Calculated properties

- gaseous MeCN, name: acetonitrile: ωB97X-D3(BJ) Hirshfeld charge on the CH3 group 0.18 e, Hirshfeld charge on the C atom that bears no H 0.07 e, Hirshfeld charge on the N atom -0.25 e
- the gas-phase ion-pair formation e⁻ + HfCp2Br2 → HfCp2Br⁺ + Br⁻ + e⁻: B2GP-PLYP-D3(BJ)//ωB97X-D3(BJ) (remark: not checked against measurements) thermochemical threshold energy at 0 K 6.72 eV
- CH3N(CH)CHCN(CH3)CH3(ads) → CH3N(CH)CHCN(CH2)CH3(ads) + H(ads) on the Co(0001) surface: rev-vdW-DF2 (remark: not checked against measurements) reaction energy (each species adsorbed separately) -0.11 eV
- electron-attachment-induced fragmentation of vapor-phase InCl2(NSi2H6) into InCl(NSi2H6)⁻ and neutral Cl: CCSD(T)//ωB97X-D3(BJ) (remark: not checked against measurements) thermochemical threshold energy at 0 K 0.49 eV
- o-phase HfO2(100) on an amorphous Al2O3 layer, O atom (bonded to 3 Al at 1.76 to 1.87 Å; 4.9 Å into the amorphous Al2O3 from the interface) in a stack: r2SCAN ΔSCF on HSE06 geometries (remark: atoms' shifts narrowly missed their lab check; one small model of the interface; the band offset between the layers probably has the wrong sign) core-level O 1s binding-energy shift (relative to the mean line inside the orthorhombic HfO2) 0.31 eV
- silicon (001)-2x1 passivated with hydrogen except at the sites involved, reaction SiH2Br2(g) → SiH2Br* + Br* (dissociative adsorption) at the two atoms of one dimer (bare Si and bare Si), 2.36 nm² cell: rev-vdW-DF2//r2SCAN+rVV10 (remark: not checked against measurements) adsorption energy before reaction (negative if bound) -0.54 eV, reaction energy (from the separated reactants to the product) -2.46 eV
- clean ruthenium (0001) surface, tetrakis(dimethylamido)hafnium adsorbed on a full inhibitor layer of methoxytrimethylsilane (bound by SiMe3(OMe) → SiC4H11O* + ½ H2; 2.5 per nm²), 1.57 nm² cell: optB88-vdW//r2SCAN+rVV10 (remark: not checked against measurements) molecular adsorption energy (negative if bound) -0.89 eV
- gas-phase silylation Rh(C2H4)2Cp + SiH4 → Rh(C2H4)2(SiH3) + CpH: transition-state theory with Eckart tunneling on r2SCAN-D4//ωB97X-D3(BJ) (remark: not checked against measurements; a lower saddle may exist) log10 of the rate constant in cm³ molecule⁻¹ s⁻¹ (100 °C, high-pressure limit) -32.1, log10 of the rate constant in cm³ molecule⁻¹ s⁻¹ (200 °C, high-pressure limit) -28.2, log10 of the rate constant in cm³ molecule⁻¹ s⁻¹ (300 °C, high-pressure limit) -25.6, log10 of the rate constant in cm³ molecule⁻¹ s⁻¹ (400 °C, high-pressure limit) -23.7
- HF-mediated Si–N bond cleavage in the Si(NH2)F2-NH2 cluster model of SiN_x in water, 3 further explicit waters, etchant at 1 mol/L, associative path: ωB97M-V/SMD//B3LYP-D4 (remark: this method missed its lab check) electronic energy of the reactant complex relative to the separated reactants -26.6 kJ/mol, electronic energy of the first transition state relative to the separated reactants (Si-O forms and H transfer) -15.2 kJ/mol, electronic energy of the first intermediate relative to the separated reactants (adduct) -56.3 kJ/mol, electronic energy of the second transition state relative to the separated reactants (2 H transfers) -44.6 kJ/mol, electronic energy of the second intermediate relative to the separated reactants (adduct) -88.6 kJ/mol, electronic energy of the third transition state relative to the separated reactants (2 H transfers) -73.4 kJ/mol
- YF3(010), reaction Y(hfac)3* → Y vacancy + Y(hfac)3(g) at a top Y atom (originally bonded to 8 F), 1.66 nm² cell: rev-vdW-DF2//r2SCAN+rVV10 (remark: not checked against measurements; a state may be metastable; crowded by its periodic images) desorption energy of the etch product 2.58 eV
- HfSi2 [Cmcm], 0.2 at.% excess Hf: PBEsol + transition-state theory with r2SCAN vibrations (remark: the same calculation in r2SCAN missed its lab check on diffusion in compounds; a lower path may exist) Arrhenius activation energy at 300 °C of the net-transport (not tracer) diffusivity of Si (along a) 1.30 eV, log10 of the net-transport (not tracer) diffusivity of Si in cm²/s at 100 °C (along a) -20.9, log10 of the net-transport (not tracer) diffusivity of Si in cm²/s at 300 °C (along a) -14.8, log10 of the net-transport (not tracer) diffusivity of Si in cm²/s at 400 °C (along a) -13.1
- EI fragmentation CF3CHFCF3 + e⁻ → [CF3]⁺ + CF3CHF + 2e⁻ (gas phase), parent molecule: 1,1,1,2,3,3,3-heptafluoropropane: PBE0-D3(BJ)//ωB97X-D3(BJ) thermochemical threshold energy at 0 K 12.81 eV